First-principles data

BaSrF₄ in P4/mmm / HSE06@PBE / calculated smallest direct gap 8.716 eV